Computed values

Pd2MnTe4 (I41/amd), Sb substituting for Te, 1 in 16
functional: LDA
remark: doubtful: it includes the strain energy of another functional's geometry
substitution energy: 0.2 eV

Ta2V2Cr3W5Mo4 (I-42m)
functional: PBEsol
formation energy: 0.0 eV per atom

CoIn2 (I4/mcm), (101)-oriented surface, 6.3 Å thin film
functional: PBEsol
remark: doubtful: the cells may differ in a second way, such as a distortion that only some of them made, so their differences needn't come from the stated change
largest spin moment on one atom: 0.860 μB

ScAu2Zn (Fm-3m), (110) surface, 6.9 Å film
functional: optPBE-vdW
density of states within about 0.2 eV of the Fermi level: 0.533 states/eV per atom

ThPtAl (P-62m), (10-10)-oriented surface, 12.5 Å thin film
functional: PBEsol
density of states within about 0.2 eV of the Fermi level: 0.695 states/eV per atom

Nb2WCo8Al (R3m)
functional: PBEsol
lattice constant a: 4.651 Å
lattice constant c: 22.81 Å

ZrF4, neutral Zr vacancy in a sheet, 40-atom cell
functional: r2SCAN
ionization potential: 9.8 eV

InBiS2 (C2/m), (010) surface, 3.7 Å film
functional: HISS
remark: doubtful: this k-mesh is coarse for a metal
ionization potential: 5.9 eV

YScAsSe (R3m), neutral Y vacancy, 52-atom cell, from the pure elements
functional: optB86b-vdW
remark: doubtful: it includes the strain energy of another functional's geometry
formation energy: 2.8 eV

IrRhPd (P-3m1), neutral Rh vacancy, 54-atom cell
functional: r2SCAN
mean outward shift of the defect site's first shell of neighbours: -0.043 Å
largest shift of a host atom: 0.061 Å

TiTaO4 (P2/c), (001) surface, 7.5 Å film
functional: v2-sregTM
work function: 3.8 eV

RbTlAu2I4 (I222), (010)-oriented surface, 4.3 Å thin film
functional: r2SCAN+rVV10
ionization potential: 5.9 eV